crystal, system, functional, remark, C_Q (e²qQ/h) of ⁶⁷Zn [MHz], quadrupolar asymmetry
amorphous InGaZnO4 quenched at 3 K/ps, "Zn atom (bonded to 3 O; to 4 O without the defect; 2.48 Å from the defect) at an O vacancy holding two H (charge +2; as one H on metal and a hydroxyl; the missing O was bonded to 1 In, 1 Ga and 1 Zn; nearest metals In at 2.0 Å, Ga at 2.0 Å, Zn at 2.5 Å, Zn at 2.9 Å and Ga at 2.9 Å)", DFT (r2SCAN), such values missed their lab check; a learned potential made the glass, 58.8, 0.27